At the DFT (r2SCAN) level, Cd at the Ti position (CdTi) in orthorhombic BaTiO$_{3}$ (dopant: Cd, 12.5%) (remark: doubtful: the moment doesn't fit the electron count, so bands are partly filled on this k-mesh) shows a total spin magnetic moment of the cell of 1.554 Bohr magnetons and a largest local magnetic moment (spin contribution) of 0.118 Bohr magnetons. According to DFT (LDA), a neutral In interstitial in InCuFe2Se4 in I-42m (32-atom cell) (remark: doubtful) has a total spin magnetic moment of the cell of 0.404 Bohr magnetons and a largest local magnetic moment (spin contribution) of 2.856 Bohr magnetons. At the DFT (r2SCAN) level, a neutral Ga vacancy (VGa) (site 1 of 3) in InGa$_{3}$Al$_{3}$N$_{7}$ (indium gallium aluminum nitride) in R3m, rhombohedral (42-atom supercell) shows a total spin magnetic moment of the cell of 3 Bohr magnetons and a largest local magnetic moment (spin contribution) of 0.607 Bohr magnetons. According to DFT (LDA), a neutral H vacancy (VH) in tetragonal antiperovskite Li$_{2}$HOCl (40-atom supercell) has a total spin magnetic moment of the cell of 1 Bohr magnetons and a largest local magnetic moment (spin contribution) of 0.656 Bohr magnetons. At the DFT (r2SCAN) level, Se at the Cl position (SeCl) in Ba$_{4}$As$_{2}$ClI in P2/m, monoclinic (1/4 substitution) shows a total spin magnetic moment of the cell of 1 Bohr magnetons and a largest local magnetic moment (spin contribution) of 0.353 Bohr magnetons. At the DFT (r2SCAN) level, Mo at the Bi position (MoBi) in Ba$_{2}$BiTaO$_{6}$ (barium bismuth tantalum oxide) in R$\bar{3}$, rhombohedral (1/4 substitution) shows a total spin magnetic moment of the cell of 3 Bohr magnetons. According to r2SCAN+rVV10, Cr at the Fe position (CrFe) in beta-LiFePO$_{4}$ (1/4 substitution) has a total spin magnetic moment of the cell of 16 Bohr magnetons and a largest local magnetic moment (spin contribution) of 3.560 Bohr magnetons. At the mBEEF level, a neutral H interstitial (H$_\text{i}$) in K2PtCl6-type Rb$_{2}$ZrCl$_{6}$ (36-atom supercell) shows a total spin magnetic moment of the cell of 1 Bohr magnetons and a largest local magnetic moment (spin contribution) of 0.488 Bohr magnetons. According to r2SCAN+D3(BJ)-ATM, Pt substituting for Na in NaAg2BiBr6 in R3 (1 in 4) (remark: doubtful) has a total spin magnetic moment of the cell of 1 Bohr magnetons. At the DFT (r2SCAN) level, Mo at the Ge position (MoGe) in Zr$_{3}$GeO$_{8}$ in I$\bar{4}$2m, tetragonal (1/4 substitution) shows a total spin magnetic moment of the cell of 2 Bohr magnetons. At the MS-B86bl level, Al substituting for C in Cs2MgFeC6N6 in Fm-3m (1 in 12) shows a total spin magnetic moment of the cell of 1 Bohr magnetons and a largest local magnetic moment (spin contribution) of 0.540 Bohr magnetons. According to DFT (r2SCAN), a neutral Mg vacancy (site 2 of 3) in Mg3Cd3Zn2O8 in Amm2 (32-atom cell) (remark: doubtful) has a total spin magnetic moment of the cell of 1.92 Bohr magnetons and a largest local magnetic moment (spin contribution) of 0.247 Bohr magnetons. According to DFT (r2SCAN), P substituting for O (site 3 of 3) in SrTeO3 in P21/c (1 in 24) has a total spin magnetic moment of the cell of 1 Bohr magnetons and a largest local magnetic moment (spin contribution) of 0.370 Bohr magnetons. According to r2SCAN+rVV10, Na substituting for Sc in thortveitite (Sc2Si2O7) in C2/m (1 in 6) has a total spin magnetic moment of the cell of 2 Bohr magnetons and a largest local magnetic moment (spin contribution) of 0.282 Bohr magnetons. At the DFT (r2SCAN) level, a neutral Pd antisite on the Cr site (PdCr) in CrPd$_{9}$Cu$_{2}$ intermetallic in P4/mmm, tetragonal (48-atom supercell) (remark: not the ground state; doubtful) shows a total spin magnetic moment of the cell of 9.162 Bohr magnetons. At the r2SCAN+rVV10 level, Al at the Mn position (AlMn) in HMnOCl in Cmc2$_{1}$, orthorhombic (1/8 substitution) shows a total spin magnetic moment of the cell of 4 Bohr magnetons and a largest local magnetic moment (spin contribution) of 4.376 Bohr magnetons. At the DFT-PBEsol level, Sn at the Sb position (SnSb) in CdAlSbSe in R3m, rhombohedral (1/16 substitution) (remark: doubtful) shows a total spin magnetic moment of the cell of 0.485 Bohr magnetons and a largest local magnetic moment (spin contribution) of 0.050 Bohr magnetons. At the PBE0 level, Sb substituting for Se (site 4 of 4) in YSeF in P21/m (1 in 16) shows a total spin magnetic moment of the cell of 1 Bohr magnetons and a largest local magnetic moment (spin contribution) of 0.439 Bohr magnetons. At the DFT-PBEsol level, Ti substituting for Cd in wurtzite CdSe in P63mc (5.56% Ti) (remark: doubtful: the moment doesn't fit the electron count, so bands are partly filled on this k-mesh) shows a total spin magnetic moment of the cell of 1.75 Bohr magnetons and a largest local magnetic moment (spin contribution) of 1.282 Bohr magnetons. At the hybrid DFT (HSE06) level, a neutral As antisite on the In site (AsIn) (site 5 of 6) in In$_{6}$N$_{4}$PAs in P3m1, trigonal (36-atom supercell) (remark: doubtful) shows a total spin magnetic moment of the cell of 0.000 Bohr magnetons. At the DFT (r2SCAN) level, Cd at the In position (CdIn) (site 1 of 4) in In$_{2}$AlP$_{2}$As in P3m1, trigonal (1/16 substitution) (remark: doubtful: the moment doesn't fit the electron count, so bands are partly filled on this k-mesh) shows a total spin magnetic moment of the cell of 0.555 Bohr magnetons and a largest local magnetic moment (spin contribution) of 0.069 Bohr magnetons. According to vdW-DF2, Se substituting for As in CrAs2 in Pnn2 (1 in 24) (remark: doubtful) has a total spin magnetic moment of the cell of 0.007 Bohr magnetons and a largest local magnetic moment (spin contribution) of 2.402 Bohr magnetons. According to DFT (LDA), In at the Sn position (InSn) in Ca$_{2}$SnO$_{4}$ (calcium tin oxide) in Imma, orthorhombic (1/4 substitution) (remark: doubtful: the moment doesn't fit the electron count, so bands are partly filled on this k-mesh) has a total spin magnetic moment of the cell of 0.647 Bohr magnetons and a largest local magnetic moment (spin contribution) of 0.079 Bohr magnetons. According to PBEsol+U, Pb substituting for V in scheelite-type ScVO4 in I41/a (1 in 4) has a total spin magnetic moment of the cell of 0.999 Bohr magnetons and a largest local magnetic moment (spin contribution) of 0.162 Bohr magnetons.